First-principles data

Cd5In3 (P3m1) / GGA-PBEsol / cell parameter a: 3.146 Å / unit-cell edge length c: 21.10 Å / mass density: 8.326 g/cm3 / avg. NN distance rNN: 3.097 Å
MgZn2S2Se (P3m1) / GGA-PBEsol / reciprocal of the direction-averaged inverse hole effective mass: 0.340 mₑ / shear modulus (VRH average): 24.50 GPa / Young's modulus (Voigt–Reuss–Hill average): 65.42 GPa / c11: 107.2 GPa / c12: 48.65 GPa
NiPd (R-3m) / GGA-PBEsol / magnetic moment per atom: 0.52 μB per atom
Sr2TiCoO6 (P4/mmm) / LDA (remark: doubtful: the k-mesh, or the interpolation on it, may be too coarse) / magnetic moment per atom: 0.16 μB per atom